Task: estimate the r2SCAN result for interstitial hydrogen in amorphous indium silicon oxide (In:Si = 14:1) (avg. over sites) (remark: a learned potential made the glass; probably too shallow; leaves out levels buried in the valence band, so may be too shallow).
Answer: filled Kohn-Sham level of H relative to the conduction band minimum (charge -1) -0.73 eV

Q: What does HSE06 give for interstitial hydrogen in amorphous indium tin oxide (In:Sn = 1:1) (3 sites averaged, 2 In around the site) (remark: a learned potential made the glass; probably too shallow; leaves out levels buried in the valence band)?
A: The filled Kohn-Sham level of H relative to the conduction band minimum (charge -1) is -1.64 eV.

Q: What does DD-PBE0 give for interstitial H in amorphous In-Ga-Mg oxide (In:Ga:Mg = 1:1:1) (mean over sites) (remark: a learned potential made the glass; leaves out levels buried in the valence band, so may be too shallow)?
A: The filled Kohn-Sham level of H relative to the conduction band minimum (charge -1) is -3.55 eV.

Q: What does HSE06 give for interstitial hydrogen in amorphous indium silicon oxide (In:Si = 5:1) (6 sites averaged, 2 In around the site) (remark: a learned potential made the glass; probably too shallow; leaves out levels buried in the valence band)?
A: The filled Kohn-Sham level of H relative to the conduction band minimum (charge -1) is -2.10 eV.